Relaxed structures from a DFT study of Sc in place of Zr at the 180° domain wall on (010) in polar orthorhombic (Pca21) ZrO2

They can include metastable forms and reference structures, such as a clean host or a free molecule. Learned potentials proposed many of the starting structures, and made any amorphous part.

The defect with the wall at one place (O112ScZr55, charge -1), relaxed in r2SCAN+rVV10:
168
Lattice="5.0826 5.2714 0 -5.0826 5.2714 0 0.0007 0.0002 35.3542" pbc="T T T"
O -1.295 1.379 0.225
O -3.836 6.527 0.225
O 1.246 6.527 0.225
O -1.295 6.65 0.224
Zr 0.009 2.81 1.155
Zr -2.533 5.096 1.155
Zr 2.55 5.096 1.155
Zr 0.008 8.082 1.155
O -3.181 3.31 2.138
O 1.902 3.31 2.138
O -0.639 4.597 2.138
O -0.639 9.869 2.138
O -0.624 1.963 2.906
O -3.165 5.945 2.906
O 1.918 5.945 2.906
O -0.624 7.234 2.906
Zr 0.035 0.17 3.867
Zr 0.035 5.441 3.867
Zr -2.506 7.738 3.867
Zr 2.577 7.738 3.867
O -1.234 3.872 4.841
O -3.775 4.037 4.841
O 1.308 4.037 4.841
O -1.234 9.144 4.841
O 1.31 1.402 5.252
O -1.232 6.507 5.252
O 3.851 6.508 5.252
O 1.31 6.673 5.252
Zr 0.035 2.806 6.219
Zr -2.507 5.104 6.219
Zr 2.576 5.104 6.219
Zr 0.035 8.077 6.219
O -3.166 3.312 7.187
O 1.916 3.312 7.187
O -0.625 4.598 7.188
O -0.625 9.87 7.187
O -0.638 1.965 7.955
O -3.179 5.946 7.955
O 1.904 5.946 7.955
O -0.638 7.236 7.955
Zr 0.009 0.177 8.931
Zr 0.009 5.449 8.931
Zr -2.532 7.734 8.931
Zr 2.55 7.734 8.931
O 1.248 3.895 9.868
O -1.294 4.016 9.868
O 3.789 4.016 9.868
O 1.248 9.167 9.868
O 1.277 1.377 10.308
O -1.264 6.535 10.308
O 3.819 6.535 10.308
O 1.277 6.649 10.308
Zr -0.022 2.813 11.265
Zr -2.564 5.099 11.265
Zr 2.519 5.099 11.265
Zr -0.022 8.085 11.264
O -1.914 3.311 12.223
O 3.168 3.311 12.223
O 0.627 4.602 12.223
O 0.627 9.874 12.223
O 0.622 1.96 12.987
O -1.919 5.954 12.986
O 3.163 5.953 12.987
O 0.623 7.231 12.986
Zr -0.043 0.169 13.977
Zr -0.042 5.442 13.975
Zr -2.584 7.745 13.976
Zr 2.499 7.744 13.977
O 1.218 3.868 14.934
O -1.323 4.048 14.932
O 3.758 4.047 14.933
O 1.218 9.138 14.932
O -1.309 1.412 15.331
O -3.85 6.504 15.329
O 1.232 6.503 15.33
O -1.309 6.683 15.33
Zr -0.038 2.806 16.335
Zr -2.578 5.112 16.334
Zr 2.501 5.11 16.336
Zr -0.037 8.074 16.336
O -1.889 3.331 17.3
O 3.197 3.332 17.302
O 0.652 4.585 17.305
O 0.653 9.857 17.295
O 0.671 1.94 18.014
O -1.871 5.976 18.016
O 3.211 5.976 18.018
O 0.67 7.211 18.019
Zr -0.025 0.167 19.035
Zr -2.564 7.749 19.045
Zr 2.517 7.75 19.043
Zr -0.031 5.439 19.054
O 1.229 3.862 19.993
O -1.319 4.054 19.998
O 3.774 4.055 19.991
O 1.228 9.136 19.979
O -1.291 1.414 20.384
O -3.835 6.502 20.375
O 1.248 6.51 20.393
O -1.295 6.688 20.385
Zr -0.017 2.794 21.405
Zr -2.591 5.104 21.41
Zr 2.522 5.115 21.401
Zr -0.024 8.098 21.406
O 3.195 3.323 22.349
O -1.865 3.328 22.364
O -4.407 4.574 22.351
O 0.662 4.591 22.351
O 0.7 1.948 23.074
O -1.845 5.966 23.086
O 3.182 5.974 23.083
O 0.667 7.219 23.099
Sc -0.036 0.182 24.071
Zr -0.002 5.439 24.079
Zr -2.559 7.729 24.085
Zr 2.536 7.734 24.087
O 1.26 3.879 25.047
O -1.273 4.034 25.053
O 3.803 4.019 25.054
O 1.28 9.121 25.083
O -1.295 1.405 25.465
O -3.818 6.53 25.477
O 1.254 6.495 25.457
O -1.279 6.66 25.456
Zr -0.005 2.787 26.402
Zr -2.571 5.107 26.392
Zr 2.556 5.099 26.392
Zr -0.009 8.084 26.392
O -1.859 3.333 27.428
O -4.41 4.578 27.432
O 0.689 4.569 27.42
O -1.86 8.601 27.427
O -1.888 5.957 28.147
O 3.204 5.957 28.149
O 0.66 7.218 28.145
O 0.654 1.95 28.161
Zr -0.03 0.166 29.116
Zr -0.03 5.434 29.094
Zr -2.57 7.739 29.109
Zr 2.512 7.74 29.102
O 1.243 3.864 30.115
O -1.297 4.041 30.115
O 3.784 4.04 30.117
O 1.244 9.135 30.116
O -1.317 1.406 30.516
O -3.857 6.499 30.52
O 1.223 6.496 30.511
O -1.316 6.677 30.513
Zr -0.035 2.802 31.463
Zr -2.573 5.103 31.463
Zr 2.504 5.105 31.463
Zr -0.034 8.07 31.463
O -1.912 3.314 32.46
O 3.17 3.314 32.46
O 0.628 4.591 32.461
O 0.629 9.861 32.46
O 0.627 1.964 33.225
O -1.912 5.942 33.224
O 3.169 5.941 33.224
O 0.63 7.234 33.223
Zr -0.021 0.174 34.174
Zr -0.021 5.446 34.176
Zr -2.562 7.731 34.175
Zr 2.521 7.731 34.175
O -1.264 3.898 35.139
O -3.806 4.008 35.139
O 1.277 4.009 35.139
O -1.264 9.169 35.139

The defect with the wall at one place (O112ScZr55, charge -1), relaxed in r2SCAN+rVV10:
168
Lattice="5.0826 5.2714 0 -5.0826 5.2714 0 0.0007 0.0002 35.3542" pbc="T T T"
O -1.214 1.376 0.216
O -3.755 6.534 0.216
O 1.327 6.534 0.216
O -1.214 6.647 0.216
Zr 0.085 2.812 1.173
Zr -2.456 5.098 1.173
Zr 2.627 5.098 1.173
Zr 0.085 8.084 1.173
O -3.105 3.31 2.131
O 1.977 3.31 2.131
O -0.564 4.601 2.131
O -0.563 9.873 2.131
O -0.559 1.959 2.895
O -3.1 5.952 2.895
O 1.982 5.953 2.894
O -0.56 7.23 2.894
Zr 0.105 0.168 3.885
Zr 0.105 5.44 3.883
Zr -2.437 7.743 3.885
Zr 2.646 7.743 3.884
O -1.155 3.866 4.842
O -3.695 4.046 4.841
O 1.386 4.047 4.84
O -1.155 9.137 4.839
O -1.17 1.231 5.237
O -1.17 6.502 5.238
O -3.711 6.682 5.239
O 1.371 6.682 5.237
Zr 0.101 2.805 6.243
Zr -2.439 5.109 6.245
Zr 2.641 5.111 6.242
Zr 0.1 8.072 6.244
O -3.135 3.331 7.21
O 1.951 3.33 7.208
O -0.59 4.584 7.213
O -0.59 9.855 7.203
O -0.609 1.939 7.922
O -3.149 5.974 7.926
O 1.933 5.974 7.924
O -0.609 7.209 7.926
Zr 0.087 0.166 8.943
Zr 0.093 5.438 8.962
Zr -2.455 7.749 8.951
Zr 2.627 7.748 8.953
O -1.167 3.861 9.902
O -3.712 4.054 9.9
O 1.381 4.053 9.906
O -1.166 9.134 9.887
O 1.352 1.412 10.293
O -1.187 6.508 10.301
O 3.896 6.5 10.282
O 1.357 6.687 10.293
Zr 0.08 2.792 11.314
Zr -2.459 5.114 11.31
Zr 2.653 5.103 11.319
Zr 0.087 8.097 11.314
O -3.133 3.321 12.258
O 1.927 3.326 12.273
O -0.6 4.59 12.259
O -0.615 9.843 12.259
O -0.639 1.947 12.982
O -3.12 5.971 12.992
O 1.907 5.964 12.995
O -0.605 7.218 13.008
Sc 0.097 0.18 13.98
Zr 0.064 5.438 13.987
Zr -2.475 7.733 13.996
Zr 2.62 7.728 13.994
O -1.199 3.877 14.956
O -3.742 4.018 14.962
O 1.334 4.033 14.961
O -1.219 9.119 14.992
O -1.203 1.257 15.385
O -1.193 6.493 15.366
O -3.727 6.675 15.374
O 1.34 6.658 15.364
Zr 0.066 2.786 16.311
Zr -2.495 5.098 16.302
Zr 2.632 5.105 16.301
Zr 0.07 8.083 16.301
O -3.161 3.329 17.336
O 1.919 3.332 17.338
O -0.628 4.569 17.329
O -0.611 9.849 17.34
O -0.593 1.949 18.07
O -3.142 5.955 18.058
O 1.949 5.956 18.056
O -0.599 7.217 18.053
Zr 0.092 0.165 19.024
Zr 0.092 5.433 19.003
Zr -2.45 7.739 19.011
Zr 2.632 7.738 19.018
O -1.182 3.863 20.025
O -3.722 4.039 20.026
O 1.359 4.04 20.025
O -1.182 9.134 20.025
O -1.164 1.227 20.43
O -1.161 6.495 20.421
O -3.703 6.676 20.426
O 1.378 6.676 20.422
Zr 0.096 2.801 21.373
Zr -2.442 5.103 21.372
Zr 2.635 5.102 21.373
Zr 0.096 8.069 21.372
O -3.108 3.313 22.369
O 1.974 3.313 22.37
O -0.567 4.59 22.37
O -0.567 9.86 22.369
O -0.565 1.963 23.134
O -3.107 5.941 23.134
O 1.974 5.941 23.133
O -0.568 7.233 23.133
Zr 0.083 0.173 24.083
Zr 0.083 5.445 24.085
Zr -2.458 7.73 24.085
Zr 2.625 7.731 24.084
O -3.755 3.897 25.048
O 1.327 3.897 25.049
O -1.214 4.008 25.048
O -1.214 9.279 25.048
O -1.184 1.255 25.488
O -1.184 6.527 25.488
O -3.726 6.65 25.488
O 1.357 6.65 25.488
Zr 0.054 2.809 26.418
Zr -2.488 5.096 26.419
Zr 2.595 5.096 26.419
Zr 0.054 8.081 26.418
O -1.84 3.309 27.401
O -4.381 4.597 27.401
O 0.701 4.597 27.401
O -1.839 8.581 27.401
O 0.687 1.962 28.169
O -1.855 5.944 28.169
O 3.228 5.944 28.169
O 0.687 7.233 28.169
Zr 0.028 0.17 29.13
Zr 0.028 5.441 29.13
Zr -2.514 7.738 29.13
Zr 2.569 7.738 29.131
O 1.297 3.872 30.104
O -1.245 4.036 30.104
O 3.838 4.036 30.104
O 1.297 9.143 30.104
O -1.246 1.401 30.514
O -3.788 6.507 30.515
O 1.295 6.507 30.514
O -1.246 6.672 30.515
Zr 0.029 2.805 31.482
Zr -2.512 5.103 31.482
Zr 2.57 5.103 31.482
Zr 0.029 8.077 31.482
O -1.853 3.311 32.45
O -4.394 4.598 32.45
O 0.688 4.598 32.45
O -1.853 8.582 32.45
O 0.701 1.964 33.218
O -1.84 5.945 33.218
O 3.243 5.945 33.217
O 0.701 7.235 33.218
Zr 0.055 0.176 34.194
Zr 0.055 5.447 34.194
Zr -2.487 7.733 34.194
Zr 2.596 7.733 34.194
O -1.184 3.894 35.13
O -3.725 4.016 35.13
O 1.358 4.015 35.13
O -1.184 9.166 35.13

The defect with the wall at one place (O112ScZr55, charge -1), relaxed in r2SCAN+rVV10:
168
Lattice="5.0826 5.2714 0 -5.0826 5.2714 0 0.0007 0.0002 35.3542" pbc="T T T"
O -1.29 1.377 0.222
O -3.832 6.529 0.223
O 1.251 6.529 0.223
O -1.29 6.648 0.223
Zr 0.011 2.811 1.166
Zr -2.53 5.096 1.166
Zr 2.552 5.096 1.166
Zr 0.011 8.082 1.166
O -3.176 3.307 2.135
O 1.906 3.307 2.135
O -0.635 4.6 2.135
O -0.635 9.871 2.135
O -0.626 1.96 2.903
O -3.166 5.947 2.904
O 1.916 5.947 2.903
O -0.625 7.232 2.903
Zr 0.034 0.169 3.878
Zr 0.034 5.44 3.878
Zr -2.507 7.739 3.878
Zr 2.575 7.739 3.878
O -1.23 3.871 4.838
O -3.771 4.037 4.838
O 1.311 4.037 4.839
O -1.23 9.143 4.839
O 1.305 1.4 5.249
O -1.236 6.508 5.249
O 3.847 6.508 5.249
O 1.305 6.672 5.249
Zr 0.034 2.806 6.23
Zr -2.507 5.103 6.231
Zr 2.576 5.103 6.231
Zr 0.035 8.078 6.23
O -3.165 3.309 7.184
O 1.917 3.31 7.185
O -0.624 4.6 7.184
O -0.624 9.872 7.185
O -0.643 1.962 7.953
O -3.184 5.948 7.953
O 1.898 5.948 7.952
O -0.643 7.234 7.952
Zr 0.005 0.176 8.943
Zr 0.005 5.448 8.941
Zr -2.536 7.735 8.942
Zr 2.547 7.734 8.942
O 1.242 3.894 9.866
O -1.299 4.019 9.865
O 3.783 4.018 9.866
O 1.243 9.164 9.865
O 1.272 1.376 10.305
O -1.269 6.537 10.305
O 3.813 6.537 10.307
O 1.272 6.645 10.306
Zr -0.024 2.816 11.276
Zr -2.565 5.099 11.275
Zr 2.515 5.098 11.277
Zr -0.024 8.083 11.276
O -1.918 3.308 12.219
O 3.167 3.309 12.221
O 0.623 4.605 12.224
O 0.624 9.876 12.214
O 0.629 1.959 12.983
O -1.912 5.954 12.984
O 3.17 5.954 12.986
O 0.629 7.229 12.987
Zr -0.032 0.17 13.98
Zr -0.038 5.442 13.998
Zr -2.571 7.743 13.989
Zr 2.51 7.744 13.987
O 1.228 3.869 14.929
O -1.32 4.044 14.934
O 3.773 4.045 14.927
O 1.227 9.143 14.914
O -1.293 1.406 15.332
O -3.837 6.506 15.322
O 1.246 6.514 15.34
O -1.298 6.681 15.333
Zr -0.019 2.793 16.344
Zr -2.592 5.101 16.349
Zr 2.52 5.112 16.341
Zr -0.026 8.098 16.345
O -1.871 3.324 17.301
O 3.19 3.32 17.286
O 0.657 4.591 17.288
O 0.671 9.845 17.288
O 0.694 1.95 18.017
O -1.852 5.96 18.029
O 3.175 5.969 18.026
O 0.66 7.221 18.042
Sc -0.037 0.181 19.011
Zr -0.003 5.438 19.018
Zr -2.56 7.727 19.025
Zr 2.535 7.732 19.028
O 1.26 3.878 19.986
O -1.272 4.032 19.992
O 3.803 4.017 19.993
O 1.281 9.119 20.024
O -1.294 1.403 20.405
O -3.817 6.528 20.416
O 1.255 6.493 20.397
O -1.278 6.658 20.395
Zr -0.002 2.785 21.342
Zr -2.569 5.105 21.332
Zr 2.557 5.098 21.331
Zr -0.008 8.082 21.332
O -1.852 3.334 22.371
O -4.403 4.573 22.375
O 0.695 4.566 22.362
O -1.855 8.603 22.37
O 0.657 1.947 23.098
O -1.884 5.957 23.084
O 3.208 5.957 23.086
O 0.663 7.215 23.082
Zr -0.03 5.431 24.033
Zr -2.571 7.739 24.048
Zr 2.511 7.74 24.041
Zr -0.031 0.163 24.054
O 1.243 3.856 25.064
O -1.297 4.046 25.063
O 3.784 4.044 25.065
O 1.244 9.127 25.064
O 1.222 6.486 25.447
O -1.317 6.685 25.449
O -1.318 1.413 25.452
O -3.857 6.489 25.456
Zr -0.03 2.796 26.408
Zr -2.569 5.106 26.408
Zr 2.508 5.108 26.408
Zr -0.03 8.064 26.407
O -1.873 3.333 27.43
O 3.208 3.332 27.429
O 0.667 4.569 27.43
O 0.668 9.84 27.429
O 0.654 1.941 28.144
O -1.885 5.962 28.143
O 3.196 5.962 28.143
O 0.656 7.211 28.142
Zr -0.038 0.162 29.115
Zr -0.038 5.434 29.117
Zr -2.58 7.741 29.116
Zr 2.503 7.741 29.117
O 1.23 3.861 30.115
O -1.311 4.042 30.115
O 3.771 4.043 30.115
O 1.23 9.132 30.115
O -1.322 1.406 30.512
O -3.863 6.497 30.512
O 1.219 6.497 30.512
O -1.322 6.678 30.512
Zr -0.043 2.8 31.476
Zr -2.584 5.104 31.475
Zr 2.499 5.104 31.475
Zr -0.043 8.072 31.475
O -1.919 3.312 32.459
O 3.163 3.312 32.459
O 0.622 4.592 32.459
O 0.622 9.863 32.459
O 0.63 1.962 33.222
O -1.911 5.943 33.222
O 3.171 5.943 33.222
O 0.63 7.233 33.222
Zr -0.019 0.174 34.187
Zr -0.019 5.445 34.187
Zr -2.56 7.731 34.187
Zr 2.522 7.731 34.187
O -1.26 3.895 35.137
O -3.802 4.011 35.137
O 1.281 4.011 35.137
O -1.26 9.167 35.137

The defect with the wall at one place (O112ScZr55, charge -1), relaxed in r2SCAN+rVV10:
168
Lattice="5.0826 5.2714 0 -5.0826 5.2714 0 0.0007 0.0002 35.3542" pbc="T T T"
O -1.286 1.377 0.222
O -3.827 6.53 0.223
O 1.256 6.53 0.222
O -1.286 6.648 0.222
Zr 0.017 2.811 1.166
Zr -2.525 5.096 1.166
Zr 2.558 5.096 1.166
Zr 0.017 8.082 1.166
O -3.174 3.31 2.138
O 1.909 3.309 2.138
O -0.632 4.598 2.138
O -0.632 9.869 2.138
O -0.62 1.959 2.901
O -3.161 5.949 2.901
O 1.922 5.949 2.901
O -0.62 7.23 2.901
Zr 0.046 0.167 3.877
Zr 0.046 5.439 3.877
Zr -2.496 7.741 3.878
Zr 2.587 7.741 3.878
O -1.218 3.865 4.847
O -3.759 4.043 4.847
O 1.324 4.043 4.847
O -1.218 9.137 4.847
O 1.317 1.409 5.245
O -1.224 6.5 5.245
O 3.859 6.5 5.245
O 1.317 6.68 5.245
Zr 0.044 2.802 6.235
Zr -2.498 5.108 6.235
Zr 2.585 5.108 6.235
Zr 0.044 8.073 6.235
O -3.185 3.328 7.213
O 1.896 3.329 7.213
O -0.645 4.582 7.213
O -0.644 9.853 7.213
O -0.653 1.94 7.933
O -3.194 5.97 7.932
O 1.888 5.97 7.933
O -0.653 7.212 7.932
Zr 0.039 0.165 8.945
Zr 0.04 5.437 8.944
Zr -2.502 7.746 8.944
Zr 2.581 7.746 8.945
O -1.216 3.863 9.9
O -3.758 4.048 9.899
O 1.325 4.049 9.9
O -1.217 9.135 9.899
O 1.311 1.407 10.297
O -1.229 6.504 10.299
O 3.852 6.505 10.299
O 1.311 6.678 10.299
Zr 0.047 2.809 11.302
Zr -2.495 5.104 11.301
Zr 2.585 5.105 11.304
Zr 0.045 8.078 11.301
O -3.157 3.308 12.24
O 1.926 3.31 12.243
O -0.618 4.602 12.249
O -0.617 9.873 12.241
O -0.645 1.959 13.006
O -3.186 5.955 13.002
O 1.898 5.951 13.013
O -0.642 7.231 13.009
Zr 0.009 0.178 14.006
Zr 0.005 5.448 14.023
Zr -2.528 7.735 14.013
Zr 2.55 7.737 14.01
O 1.246 3.892 14.924
O -1.3 4.017 14.928
O 3.791 4.02 14.921
O 1.247 9.167 14.907
O 1.274 1.372 15.356
O -1.271 6.538 15.367
O 3.818 6.539 15.366
O 1.274 6.654 15.374
Zr -0.012 2.801 16.348
Zr -2.578 5.091 16.347
Zr 2.524 5.102 16.342
Zr -0.017 8.112 16.349
O -1.905 3.304 17.282
O 3.159 3.299 17.267
O 0.622 4.611 17.267
O 0.64 9.867 17.267
O 0.648 1.971 18.048
O -1.893 5.942 18.056
O 3.126 5.948 18.054
O 0.617 7.24 18.07
Sc -0.049 0.183 19.016
Zr -0.013 5.443 19.023
Zr -2.572 7.722 19.029
Zr 2.524 7.729 19.034
O 1.253 3.886 19.984
O -1.28 4.025 19.988
O 3.795 4.009 19.99
O 1.272 9.127 20.021
O -1.3 1.399 20.412
O -3.823 6.533 20.425
O 1.248 6.499 20.406
O -1.285 6.653 20.404
Zr -0.009 2.787 21.342
Zr -2.574 5.105 21.332
Zr 2.551 5.097 21.332
Zr -0.013 8.083 21.333
O -1.861 3.333 22.369
O 0.687 4.567 22.362
O -1.863 8.602 22.37
O 0.672 9.846 22.375
O 0.649 1.949 23.102
O -1.893 5.956 23.088
O 3.199 5.956 23.09
O 0.654 7.217 23.087
Zr -0.035 5.432 24.035
Zr -2.576 7.738 24.049
Zr 2.506 7.739 24.042
Zr -0.037 0.164 24.056
O 1.239 3.857 25.064
O -1.301 4.045 25.063
O 3.78 4.044 25.066
O 1.24 9.128 25.065
O 1.218 6.487 25.449
O -1.322 1.413 25.454
O -3.862 6.489 25.458
O -1.321 6.684 25.451
Zr -0.034 2.796 26.408
Zr -2.572 5.106 26.409
Zr 2.505 5.108 26.409
Zr -0.033 8.064 26.408
O -1.876 3.333 27.43
O 3.206 3.332 27.429
O 0.664 4.569 27.43
O 0.665 9.84 27.429
O 0.652 1.942 28.145
O -1.887 5.962 28.144
O 3.194 5.961 28.144
O 0.655 7.211 28.143
Zr -0.038 0.162 29.116
Zr -0.039 5.434 29.118
Zr -2.58 7.741 29.117
Zr 2.503 7.74 29.118
O 1.231 3.861 30.116
O -1.311 4.042 30.116
O 3.772 4.042 30.116
O 1.231 9.132 30.116
O -1.321 1.406 30.513
O -3.863 6.497 30.512
O 1.22 6.497 30.512
O -1.321 6.678 30.512
Zr -0.041 2.8 31.476
Zr -2.583 5.104 31.476
Zr 2.5 5.104 31.476
Zr -0.042 8.072 31.476
O -1.917 3.313 32.459
O 3.166 3.313 32.459
O 0.625 4.592 32.459
O 0.625 9.863 32.459
O 0.634 1.962 33.222
O -1.908 5.943 33.222
O 3.175 5.943 33.222
O 0.634 7.233 33.222
Zr -0.015 0.174 34.187
Zr -0.015 5.446 34.187
Zr -2.557 7.731 34.187
Zr 2.526 7.731 34.187
O -1.255 3.895 35.138
O -3.797 4.011 35.138
O 1.286 4.011 35.138
O -1.255 9.166 35.138

The defect with the wall at one place (O112ScZr55, charge -1), relaxed in r2SCAN+rVV10:
168
Lattice="5.0826 5.2714 0 -5.0826 5.2714 0 0.0007 0.0002 35.3542" pbc="T T T"
O -1.231 1.377 0.218
O -3.772 6.53 0.218
O 1.31 6.53 0.218
O -1.231 6.649 0.218
Zr 0.072 2.811 1.161
Zr -2.469 5.096 1.161
Zr 2.613 5.096 1.161
Zr 0.072 8.082 1.161
O -3.117 3.31 2.134
O 1.965 3.31 2.134
O -0.576 4.598 2.134
O -0.576 9.869 2.134
O -0.562 1.959 2.896
O -3.103 5.95 2.896
O 1.98 5.95 2.896
O -0.562 7.23 2.896
Zr 0.105 0.167 3.872
Zr 0.105 5.439 3.872
Zr -2.436 7.742 3.873
Zr 2.647 7.742 3.873
O -1.157 3.865 4.843
O -3.699 4.045 4.843
O 1.384 4.045 4.843
O -1.157 9.136 4.843
O -1.164 1.228 5.24
O -1.164 6.5 5.24
O -3.705 6.681 5.24
O 1.377 6.681 5.239
Zr 0.105 2.802 6.23
Zr -2.437 5.109 6.231
Zr 2.646 5.108 6.231
Zr 0.104 8.073 6.231
O -3.129 3.331 7.211
O 1.954 3.331 7.211
O -0.588 4.579 7.212
O -0.587 9.851 7.211
O -0.592 1.939 7.926
O -3.134 5.972 7.926
O 1.949 5.973 7.925
O -0.593 7.21 7.925
Zr 0.107 0.163 8.94
Zr 0.106 5.435 8.938
Zr -2.435 7.748 8.939
Zr 2.648 7.748 8.939
O -1.148 3.858 9.905
O -3.689 4.054 9.904
O 1.393 4.055 9.902
O -1.148 9.128 9.902
O -1.164 1.225 10.289
O -1.163 6.496 10.29
O -3.704 6.686 10.291
O 1.378 6.687 10.289
Zr 0.11 2.804 11.303
Zr -2.429 5.109 11.303
Zr 2.65 5.111 11.301
Zr 0.109 8.072 11.303
O -3.125 3.329 12.268
O 1.961 3.328 12.265
O -0.581 4.583 12.272
O -0.58 9.856 12.261
O -0.601 1.937 12.981
O -3.142 5.975 12.984
O 1.941 5.974 12.982
O -0.601 7.207 12.984
Zr 0.097 0.165 14.003
Zr 0.101 5.438 14.02
Zr -2.446 7.747 14.009
Zr 2.636 7.747 14.012
O -1.156 9.138 14.935
O -1.157 3.864 14.955
O -3.701 4.048 14.952
O 1.39 4.046 14.956
O -1.174 1.236 15.345
O -1.175 6.514 15.362
O -3.718 6.674 15.355
O 1.37 6.678 15.355
Zr 0.097 2.796 16.368
Zr -2.444 5.108 16.366
Zr 2.668 5.096 16.368
Zr 0.102 8.101 16.367
O -3.091 3.305 17.295
O 1.977 3.306 17.302
O -0.555 4.607 17.294
O -0.569 9.861 17.284
O -0.593 1.967 18.062
O 1.947 5.945 18.069
O -3.083 5.953 18.071
O -0.568 7.234 18.082
Sc 0.09 0.177 19.037
Zr 0.068 5.45 19.043
Zr 2.628 7.712 19.048
Zr -2.474 7.724 19.051
O 1.313 3.897 19.979
O -1.219 4.011 19.984
O 1.334 9.147 19.997
O -1.226 9.269 19.994
O -1.21 1.277 20.445
O -1.197 6.527 20.433
O -3.734 6.649 20.441
O 1.336 6.629 20.428
Zr 0.04 2.793 21.342
Zr -2.518 5.093 21.335
Zr 2.605 5.093 21.334
Zr 0.045 8.095 21.33
O -1.848 3.315 22.348
O 0.701 4.585 22.342
O -4.389 4.592 22.351
O -1.838 8.587 22.354
O 0.666 1.963 23.117
O -1.877 5.939 23.109
O 3.213 5.939 23.115
O 0.67 7.233 23.106
Zr 0.007 5.438 24.037
Zr -2.533 7.734 24.049
Zr 2.546 7.734 24.046
Zr 0.006 0.168 24.057
O 1.285 3.865 25.056
O -1.256 4.037 25.055
O 3.826 4.037 25.06
O 1.284 9.137 25.057
O -1.274 1.408 25.458
O -3.815 6.495 25.46
O 1.266 6.493 25.453
O -1.274 6.68 25.455
Zr 0.014 2.798 26.404
Zr -2.525 5.105 26.405
Zr 2.553 5.107 26.405
Zr 0.014 8.066 26.405
O -1.832 3.332 27.424
O -4.373 4.57 27.424
O 0.708 4.571 27.424
O -1.833 8.603 27.424
O 0.696 1.944 28.144
O -1.844 5.96 28.143
O 3.237 5.959 28.144
O 0.698 7.214 28.143
Zr 0.009 0.164 29.113
Zr 0.009 5.435 29.115
Zr -2.533 7.74 29.114
Zr 2.551 7.74 29.114
O 1.28 3.863 30.111
O -1.262 4.042 30.111
O 3.821 4.042 30.111
O 1.28 9.134 30.111
O -1.272 1.407 30.509
O -3.813 6.498 30.509
O 1.269 6.498 30.509
O -1.272 6.678 30.509
Zr 0.009 2.801 31.472
Zr -2.533 5.104 31.472
Zr 2.55 5.104 31.472
Zr 0.009 8.073 31.472
O -1.866 3.313 32.455
O -4.407 4.592 32.455
O 0.675 4.592 32.455
O -1.866 8.585 32.455
O 0.686 1.962 33.218
O -1.856 5.944 33.218
O 3.227 5.944 33.218
O 0.686 7.234 33.218
Zr 0.038 0.175 34.183
Zr 0.038 5.447 34.183
Zr -2.503 7.731 34.183
Zr 2.58 7.731 34.183
O -1.201 3.895 35.133
O -3.742 4.012 35.133
O 1.341 4.012 35.133
O -1.201 9.167 35.133
